Computed values

| formula | case | method | remark | Bader charge of the reacting Zr atom at the transition state [e] | Bader charge of the reacting F atom at the transition state [e] |
|---|---|---|---|---|---|
| α-cristobalite SiO2(101) with 4.9 single silanols per nm² | etch step (*O)2ZrF2 + HF(g) + H2O(g) → (*O)ZrF3···*OH + H2O(g) (HF adding across the Zr-O back bond, with H2O as the proton's relay; once the site has reacted with 1 HF; Zr in place of the reacting Si atom; the site also has a dative bond to *OH), 1.63 nm² cell | r2SCAN+rVV10 | charges from the smooth valence density | 2.80 | -0.76 |